Simulation summary

Calculations on LaZnInSe3 in P21/m with r²SCAN+rVV10 shifted to the HSE06 gap yield a refractive index extrapolated to infinite wavelength of 2.83, an ε_inf of 8.00, a refractive index at a wavelength of 589 nm of 3.20, a birefringence in the long-wavelength limit of 0.100, a birefringence Δn at 589 nm of 0.223 and a direct optical absorption onset E_onset at 1 μm⁻¹ of 2.28 eV.
With DFT-r2SCAN, we obtain for Sc2Nb2C3 in C2/m, #12 an E_form of -0.74 eV per atom.
With DFT-r2SCAN, we obtain for NaCaGdF6 in P3, #143 a cell volume per atom of 12.4 Å³/atom.
Calculations on Cs2ThI2Br4 in I4/mmm, #139 with r²SCAN+rVV10 yield a mean net atomic charge of Cs from Bader analysis of 0.86 e, a mean net atomic charge of Th from Bader analysis of 2.37 e, a mean net atomic charge of I from Bader analysis of -0.65 e and a mean net atomic charge of Br from Bader analysis of -0.70 e.
With DFT-HSE06, we obtain for Ni2MnS6 in C2/m a computed band gap Eg of 0.48 eV.
Calculations on ScTi3 in Cmcm, #63 with DFT-r2SCAN yield a cell volume per atom of 18.8 Å³/atom.
Calculations on N3H in Cc, #9 with r²SCAN+rVV10 yield a computed direct band gap of 4.38 eV.
Calculations on KV5Te8 in C2/m, #12 with r²SCAN+rVV10 yield a density of states at the Fermi energy including spin-orbit interaction of 0.42 per eV per atom.